DFT results

Compound	System	Method	QTAIM atomic charge of Sr in the ground state [e]
baddeleyite (zirconium oxide)	defect pair of N replacing O and Sr replacing Zr (NO–SrZr), charge +3, on the O site with 3 Zr at 2.05 to 2.16 Å, atom: Sr with 9 O at 2.20 to 3.12 Å and 1 N at 2.72 Å, part of the defect	DFT-r2SCAN	1.60